1. B8 aluminium phosphide (10-10) surface, 9.3 Å thick layer: GGA-PBEsol N(E) within ~0.2 eV of EF 0.294 states/eV per atom
2. Mn2CoZn (110) surface (P4mm, #99), 8.0 Å thick layer: HISS N(E) within ~0.2 eV of EF 0.301 states/eV per atom, near-EF spin polarization -22.30 %, maximum site-projected spin moment 4.223 μ_B